BaGa2Te4 (I422, #97) / r²SCAN+rVV10 / distance to the next valence band: 0.00 eV
Bi6MgO8(SO4)2 (C2, #5) / DFT (r2SCAN) / distance to the next valence band: 0.13 eV
MgTiN2 (I4_1/amd, #141) / DFT (r2SCAN) / distance to the next valence band: 0.00 eV
Sc(SeO3)Br (Pnma, #62) / DFT (r2SCAN) / distance to the next valence band: 0.00 eV
TmOI (P4/nmm, #129) / r²SCAN+rVV10 / distance to the next valence band: 0.00 eV
AgAlMo2O8 (C2/c, #15) / DFT (r2SCAN) / distance to the next valence band: 0.00 eV
LiTlZnTe2 (C2/m, #12) / r²SCAN+rVV10 / distance to the next valence band: 0.12 eV
C13H14N6O6 (P-1, #2) / r²SCAN+rVV10 / distance to the next valence band: 0.00 eV